Crystal & Space group & Case & Method & Remark & Result \\
\hline
TiBi2 & I4/mcm & (101) surface, 11.2 Å film & MVS & - & vacuum work function 4.05 eV \\
Cd3Zn3Te3SSe2 & Cm & - & Stillinger-Weber (force field) & - & K0 60 GPa \\
Zn4Al3 & #176 & - & SevenNet-l3i5 (machine-learned potential) & - & atomic volume 16.1 A^3/atom \\
MgTiNi2Sb2 & #122 & - & DFT (PBEsol) & - & C13 69.39 GPa; C33 212.2 GPa; C44 71.26 GPa; Poisson's ratio from the Hill-averaged bulk and shear moduli 0.250 \\
(001) Y2OS2 surface & #14 & 10.1 Å slab & r2SCAN meta-GGA & - & calculated E_gap 2.97 eV \\
BaZnIn3 & #107 & Al_Zn, on 1 of 5 sublattice sites & HISS & - & DOS near EF (about ±0.4 eV) 0.252 states/eV per atom \\
(10-10) CaPtAl surface & #189 & 11.8 Å slab & MS1 & doubtful & DOS near EF (about ±0.2 eV) 0.486 states/eV per atom \\
Ba3Ag8 & #71 & Pd_Ag (site 3 of 4), 12.5% Pd doping & AM05 & - & DOS near EF (about ±0.4 eV) 0.379 states/eV per atom \\
ScTe2 & #12 & In_Sc, on 1 of 10 sublattice sites & HSEsol & doubtful: the cells may differ in a second way, such as a distortion that only some of them made, so their differences needn't come from the stated change & DOS near EF (about ±0.4 eV) 0.103 states/eV per atom \\
MgHfN2 & R-3m & (10-10) surface, 5.5 Å film & HSE03 & doubtful: the gap is so narrow that the bands may be crossed or inverted & calculated E_gap 0.14 eV \\
(10-11) Ti2Ta surface & #191 & 11.3 Å slab & rev-vdW-DF2 & doubtful: a label or description may not fit the structure that was computed & vacuum work function 4.58 eV \\
(110) Tl2RuCl2Br4 surface & #12 & 11.3 Å slab & HSE06 hybrid DFT & - & highest spin moment of any atom 1.516 Bohr magnetons \\
(11-20) TaWN2 surface & #156 & 6.0 Å slab & HSE03 & doubtful: the cells may differ in a second way, such as a distortion that only some of them made, so their differences needn't come from the stated change & calculated E_gap 0.00 eV \\
(0001) Mg3Zr2 surface & #166 & 12.9 Å slab & DFT (PBEsol) & - & DOS near EF (about ±0.2 eV) 1.479 states/eV per atom \\
(10-10) Ca3Sn surface & #176 & 12.4 Å slab & r2SCAN+D3(BJ) & - & DOS near EF (about ±0.2 eV) 0.386 states/eV per atom \\
HfZr2TiN4 & P4mm & (110) surface, 11.2 Å film & MS-PBEl & - & DOS near EF (about ±0.2 eV) 0.376 states/eV per atom \\
Ba4In2Te5Se3 & #1 & - & DFT (PBEsol) & - & atomic volume 34.3 A^3/atom \\
(100) HgZn4Te5 surface & #44 & 4.3 Å slab & HSE06 hybrid DFT & - & ⟨dNN⟩ 2.599 Å; extent of the slab's atomic coordinates along the surface normal 2.837 Å; minimum distance between any two atoms 2.578 Å \\
BaCaZnSb2 & #36 & Ge_Sb (8-fold site), on 1 of 12 sublattice sites & vdW-DF2 & - & calculated energy gap between occupied and unoccupied states 0.000 eV \\
KZrTe2 & - & (11-20) thin film, slab thickness of about 8 Å, surface indexed in the ordered cell & HSE06 hybrid DFT & - & calculated E_gap 0.00 eV \\
Ga3Al4N7 & #8 & Si_Ga (site 3 of 3), on 1 of 6 sublattice sites & r2SCAN meta-GGA & - & substitutional energy 0.66 eV \\
Sc4Pd2CuGa & #166 & Ge_Ga, on 1 of 4 sublattice sites & optB88-vdW & doubtful: it includes the strain energy of another functional's geometry & substitutional energy -0.16 eV \\
mcbirneyite (Cu3V2O8) & - & W_V, on 1 of 4 sublattice sites & DFT (PBEsol) & doubtful: the moment doesn't fit the electron count, so bands are partly filled on this k-mesh & DOS near EF (about ±0.4 eV) 0.338 states/eV per atom; electron spin polarization in an energy window around EF -36.77 %; total magnetic moment per cell 4.333 Bohr magnetons; highest spin moment of any atom 0.515 Bohr magnetons \\
Hf2ZrW3C6 & #12 & Vac_W^0 (site 2 of 2), 24-site supercell, all Δμ = 0 relative to the elemental phases & r2SCAN-L & doubtful: it includes the strain energy of another functional's geometry & ΔEf 3.28 eV \\